First-principles data

Q: What does optB88-vdW//rev-vdW-DF2 give for the reaction Ru(dmbd)(CO)2* → Ru(dmbd)(CO)* + CO* on Ru/Si-terminated CsCl-type RuSi(110) (dmbd: 2,3-dimethylbutadiene) (remark: the same calculation in rev-vdW-DF2 missed its lab check)?
A: The activation barrier relative to the adsorbed reactant is 0.11 eV.

Task: estimate the DFT-HSE06 result for interstitial O in amorphous Ga2O3 (at a site where it rests at charge 0 as a peroxide ion, with O bonded to Ga at 2.14 Å, Ga at 2.16 Å, and O bonded to Ga at 1.84 Å) (remark: a learned potential made the glass; not checked against measurements, and a related check on crystals missed; a single hole may be bound too weakly; one site in one model).
Answer: (0/−) charge transition level below the CBM 1.20 eV, (−/2−) charge transition level below the CBM 2.20 eV, (0/−) charge transition level above the VBM 2.43 eV and (−/2−) charge transition level above the VBM 1.43 eV

Task: estimate the r²SCAN+rVV10 result for CF3COOH adsorbed on clean tungsten (110) surface (1.13 nm² cell).
Answer: change in the surface-normal dipole moment per cell on adsorption, positive if its positive end is on the vacuum side 0.04 e Å, ΔΦ -0.08 eV, zero-point energy (ZPE) contribution to the adsorption energy -0.01 eV and entropy of adsorption in the harmonic approximation at 250 °C and 1 bar -203 J/(mol K)

Task: estimate the scalar-relativistic LDA result for an isolated pair of neutral Ru and Tl atoms (lowest electronic state found, relative to the separate atoms) (remark: not checked against measurements).
Answer: potential energy of interaction with the atoms 0.4 Å apart 8005.6 eV, potential energy of interaction with the atoms 0.45 Å apart 5580.0 eV, potential energy of interaction with the atoms 0.5 Å apart 3999.9 eV, potential energy of interaction with the atoms 0.6 Å apart 2206.2 eV, potential energy of interaction with the atoms 0.7 Å apart 1274.9 eV and potential energy of interaction with the atoms 0.8 Å apart 749.4 eV

Q: What does binary-encounter-Bethe (BEB) theory on Hartree-Fock orbitals with an ωB97M-V threshold give for gaseous AlBr3(SMe2) (name: tribromo(dimethyl sulfide)aluminium) (remark: not checked against measurements)?
A: The 12 eV total electron ionisation (EI) cross-section is 0.881 Å², the 15 eV total electron ionisation (EI) cross-section is 4.18 Å², the 20 eV total electron ionisation (EI) cross-section is 9.84 Å², the 30 eV total electron ionisation (EI) cross-section is 17.1 Å², the 50 eV total electron ionisation (EI) cross-section is 22.4 Å² and the 70 eV total electron ionisation (EI) cross-section is 22.9 Å².

Q: What does HSE06 on r²SCAN+rVV10 geometries give for Ba-substituted polar orthorhombic HfO₂ with Ba on 3.12% of cation sites and 1.56% of the O sites vacant to compensate it ((001) film at +1% biaxial strain, one quasi-random Hf31BaO63 cell, uniform polarization reversal with the polar and spacer layers swapping roles)?
A: The calculated bandgap energy (at the transition state) is 5.37 eV.

Q: What does DFT-r2SCAN give for Ni on Al's site in ScAl7N8 in Cm (an ordered alloy, on the 2a site with 4 N neighbours at a mean 1.91 Å)?
A: The unpaired electron number in the q = 0 state is 3, the unpaired electron number in the q = -1 state is 2, the unpaired electron number in the q = -2 state is 1, the unpaired electron number in the q = -3 state is 0.0, the on-site magnetic moment of Ni in the 0 charge state, integrated over the PAW sphere is 1.76 Bohr magnetons and the on-site magnetic moment of Ni in the -1 charge state, integrated over the PAW sphere is 1.55 Bohr magnetons.

Q: What does r²SCAN+rVV10 give for a rutile-based superlattice of TiO₂ and SiO₂ layered parallel to the (001) plane (7 and 1 cation planes in turn, stress-free, space group C2/m, the ideal rutile cell's axes a ≤ b) (remark: this method missed its lab check; undoped rutile TiO2 comes out much too soft)?
A: The a-axis soft-mode frequency is 87 cm⁻¹, the soft-mode frequency along the b axis is 87 cm⁻¹, the frequency of the soft mode polarized along c is 125 cm⁻¹, the Δε_soft/ε_ion along a is 0.11, the relative contribution of the soft mode to the lattice dielectric constant along b is 0.11 and the soft-mode fraction of the ionic dielectric constant along c is 0.47.

Task: estimate the B2GP-PLYP-D3(BJ)//ωB97X-D3(BJ) result for the gas-phase dissociation GeH2(OMe)2 → GeH(OMe)2 + H (remark: not checked against measurements).
Answer: bond dissociation energy at 0 K 3.45 eV

Q: What does DFT (LDA) give for perovskite SrTiO3 with 1 Cd for Sr in 4 formula units (stress-free, space group Amm2, pseudocubic axes a ≤ b ≤ c) (remark: the same calculation in r2SCAN+rVV10 missed its lab check; functionals disagree on how polar it is; the cell is polar, so this may be a frozen ferroelectric's response; omits the quantum motion that keeps real SrTiO3 non-polar)?
A: The a-axis soft-mode frequency is 63 cm⁻¹, the soft-mode frequency along the b axis is 103 cm⁻¹, the frequency of the soft mode polarized along c is 56 cm⁻¹, the Δε_soft/ε_ion along a is 0.53, the relative contribution of the soft mode to the lattice dielectric constant along b is 0.20 and the soft-mode fraction of the ionic dielectric constant along c is 0.88.

Task: estimate the r²SCAN on r²SCAN+rVV10 geometries result for a surface Al atom (bonded to F and 3 O; 1.6 Å below the adsorbate-free surface's top heavy atom) beside intact adsorbed H2S on amorphous Al2O3 with 7.2 F per nm² (coverage 0.90 per nm²) (remark: one small patch, and a learned potential made the glass; the surface is metastable, as it has a lower form; a bond of the surface opens).
Answer: Bader atomic charge q(Al) in the electronic ground state 2.49 e and Al Bader charge (core-hole state, incl. hole charge) 2.96 e

Task: estimate the r²SCAN + T-matrix and Boltzmann transport result for Y on Si's site in 4H-SiC in P63mc (4H polytype, quasi-cubic (k) Si site, charge -1, no free-carrier scattering, 1e20 defects/cm³, averaged over directions) (remark: this method missed its lab check on dopants that give free carriers; the defect's scattering is probably a little low).
Answer: lattice thermal conductivity (LTC) at T = 200 K 239 W m⁻¹ K⁻¹, lattice thermal conductivity (LTC) at T = 400 K 121 W m⁻¹ K⁻¹ and lattice thermal conductivity (LTC) at T = 600 K 85.2 W m⁻¹ K⁻¹

Task: estimate the rev-vdW-DF2 result for the reaction MoCl4(g) + 3 SiH4(g) → MoSi2(s) + SiCl4(g) + 6 H2(g) (remark: this method missed its lab check, putting depositions too far uphill).
Answer: reaction energy (electronic) -4.50 eV, reaction Gibbs energy at 200 °C with all gaseous species at partial pressures of 1 bar -5.79 eV, reaction Gibbs energy at 300 °C with all gaseous species at partial pressures of 1 bar -6.02 eV and reaction Gibbs energy at 400 °C with all gaseous species at partial pressures of 1 bar -6.27 eV

Task: estimate the DFT-r2SCAN result for a Ga atom (bonded to 4 O; 3.53 Å from the defect) at an O vacancy holding one H (charge -1; as H on metal; the missing O was bonded to 1 In and 2 Ga; nearest metals Ga at 1.6 Å, In at 2.3 Å, Ga at 2.6 Å, Zn at 3.5 Å and Ga at 3.5 Å) in InGaZnO₄ (amorphous, low density, 5.53 g/cm³) (remark: not checked against measurements; a learned potential made the glass; metals trap two of the electrons, and in HSE06 such forms are almost never as stable as charge +1; includes a lasting rearrangement of the glass; without the cell's charged background, about 0.2 eV higher per unit of positive charge; with the core hole its sign may differ).
Answer: Ga 1s XPS binding energy shift (initial-state approximation) referenced to the mean of all Ga sites in the defect-free film -0.27 eV and Ga 1s binding energy shift in the initial-state approximation, relative to the same atom without the defect 0.03 eV

Q: What does r²SCAN on HSE06 geometries give for an iron-for-silicon substitution in α-quartz SiO₂ (charge -1, spin 5/2, about C2 symmetry, nucleus: O with 2 Si at 1.60 to 1.63 Å, 4.03 Å from the atom with the most spin, mean of 2 alike)?
A: The ¹⁷O nuclear quadrupole coupling e²Qq/h is -4.88 MHz and the Voronoi spin population of the atom is 0.003 electrons.

Task: estimate the DFT-r2SCAN result for Si3N4 in P63/m (β-Si3N4-type structure, in compression along [10-10], other stresses relaxed).
Answer: true compressive stress at 12% compression 31.5 GPa, true compressive stress at 13% compression 31.0 GPa and true compressive stress at 14% compression 26.7 GPa